Calculated properties

rhombohedral LaAlO3(0001)/rhombohedral AgScO2(0001) heterointerface
functional: r2SCAN+rVV10 with HSE06 band edges
E_v(film) - E_v(substrate): -1.08 eV
E_c(film) - E_c(substrate): 0.643 eV

hexagonal LaGa2(10-12)/monoclinic SrAl4O7(001) interface
functional: r2SCAN+rVV10 with HSE06 band edges
remark: this method failed a lab check: a barrier's change between two metals on one substrate
electron Schottky barrier: 0.872 eV
hole Schottky barrier: 4.72 eV

Im-3m Mo(110) on Fm-3m Ar(111), fit 2
functional: r2SCAN+rVV10
shortest film–substrate distance: 3.94 Å
interface dipole: 0.394 eV

TiN(001)/YOF(0001) (rhombohedral oxyfluoride type) stack
functional: r2SCAN+rVV10
remark: this method failed a lab check: a work of adhesion's change between two substrates
work of separation: 0.470 J/m^2
work of adhesion W_ad (at most 2γ_metal): 0.465 J/m^2
θ_c: 138 degrees

rhombohedral AlF3(01-12)/cubic SrF2(111) heterointerface
functional: r2SCAN+rVV10 with HSE06 band edges
E_v(film) - E_v(substrate): -2.34 eV
E_c(film) - E_c(substrate): -0.660 eV

PtTe2/1L PtS2
functional: r2SCAN+rVV10 with HSE06 band edges
remark: this method failed a lab check: a barrier's change between two contacts, against spectra
electron Schottky barrier: 0.516 eV
hole Schottky barrier: 2.13 eV

TiO2(110) (P42/mnm)/hexagonal MoTe2(0001) heterointerface, lattice match 2
functional: r2SCAN+rVV10 with HSE06 band edges
E_v(film) - E_v(substrate): -2.58 eV
E_c(film) - E_c(substrate): -0.415 eV

rhombohedral Ti2O3(01-12)/orthorhombic AlGaN2(100) [wurtzite (11-20)] interface
functional: r2SCAN+rVV10
remark: this method failed a lab check: work of separation
work of separation: 2.97 J/m^2

hexagonal MoS2(0001)/cubic InSb(111)A interface
functional: r2SCAN+rVV10
work of separation: 0.354 J/m^2
shortest film–substrate distance: 3.32 Å
interface dipole: 0.426 eV

L21 Cu2HfAl
functional: r2SCAN meta-GGA
formation energy: -0.4 eV/atom

face-centered cubic Al(111)/rhombohedral Sb2Te3(0001) interface
functional: r2SCAN+rVV10
shortest film–substrate distance: 2.86 Å
interface dipole: -0.260 eV

cubic SrTl(110)/fcc Cu(110) interface, lattice match 2
functional: r2SCAN+rVV10
work of separation: 1.97 J/m^2
shortest film–substrate distance: 2.59 Å
contact potential difference V_CPD: -1.33 eV